[HISS] Pd₃AuSn, (001) thin film, about 9 Å thick (on the ordered crystal's own axes), with Sb for the outermost Sn: E_vac − EF = 5.02 eV
[r2SCAN+rVV10] MgCu3Ga2 (P63/mmc), (10-10) surface, 7.2 Å film: E_vac − EF = 4.40 eV
[DFT (PBEsol)] TiIrPt(112̄0) surface (P6₃/mmc, No. 194), 8.7 Å film: E_vac − EF = 4.97 eV
[optPBE-vdW] Mg3Y3RhPd2 (P-62m), (10-10) surface, 19.0 Å film: E_vac − EF = 3.29 eV
[HISS] InAu2Sb (P4/mmm), (110) surface, 11.2 Å film (remark: doubtful): E_vac − EF = 4.48 eV
[r2SCAN+rVV10] PdNi₃GeSi(112̄0) surface (P3m1, No. 156), 7.9 Å film: E_vac − EF = 5.03 eV
[r2SCAN meta-GGA] RuS (ruthenium monosulfide), neutral S vacancy in a sheet, 36-atom cell: E_vac − EF = 4.99 eV
[optB88-vdW] CoAuIn₃(112̄0) surface (P3m1, No. 156), 9.0 Å film: E_vac − EF = 4.37 eV
[r2SCAN meta-GGA] Ba₂Rh(110) surface (P4₂/mnm, No. 136), 10.1 Å film: E_vac − EF = 2.08 eV
[vdW-DF-C09] Nb₂PdAl₃(101̄0) surface (P6₃/mmc, No. 194), 13.5 Å film: E_vac − EF = 3.86 eV
[r2SCAN+D3(BJ)-ATM] MgHf₄N₅(100) surface (I4/m, No. 87), 10.6 Å film: E_vac − EF = 2.46 eV
[HSE06 hybrid DFT] Sc4Pd2Ag, (0001) film, about 15 Å thick (on the ordered crystal's own axes): E_vac − EF = 2.75 eV
[HSE06 hybrid DFT] Mo2C (Pnnm), (010) surface, 7.8 Å film: E_vac − EF = 3.64 eV; vs expt.: Mo2C (phase not stated): work function 4.74 eV
[DFT (PBEsol)] Ta6VFe (I4/mmm), (100) surface, 11.2 Å film: E_vac − EF = 4.73 eV
[r2SCAN meta-GGA] NbRh₂Al₃(110) surface (P4/mmm, No. 123), 8.3 Å film: E_vac − EF = 4.53 eV
[DFT-LDA] CoGaGe, (110) thin film, about 10 Å thick (on the ordered crystal's own axes), with Mn for the outermost Co: E_vac − EF = 4.62 eV
[r2SCAN meta-GGA] YMn₂PN(100) surface (Cmcm, No. 63), 7.1 Å film: E_vac − EF = 3.67 eV
[r2SCAN meta-GGA] Ti2VGe2 (P4/mbm), (100) surface, 13.1 Å film: E_vac − EF = 4.01 eV
[BEEF-vdW] LaAuGaAl2, (100) film, about 9 Å thick ({100} on the underlying tetragonal axes), with In for the outermost Al: E_vac − EF = 4.18 eV
[BEEF-vdW] GdPdSb(101̄0) surface (P6₃mc, No. 186), 15.8 Å film: E_vac − EF = 4.55 eV
[rMS-RPBEl] La2Al2Ge (Cmcm), (100) surface, 8.2 Å film (remark: doubtful: the cells may differ in a second way, such as a distortion that only some of them made, so their differences needn't come from the stated change): E_vac − EF = 3.02 eV
[WC] CoNi₄Cu₅(100) surface (C2/m, No. 12), 6.2 Å film: E_vac − EF = 4.32 eV
[r2SCAN meta-GGA] Ti₆RhCu(100) surface (I4/mmm, No. 139), 8.5 Å film: E_vac − EF = 4.06 eV
[DFT (PBEsol)] Ta₄Mo₅(110) surface (I4/mmm, No. 139), 6.8 Å film: E_vac − EF = 4.77 eV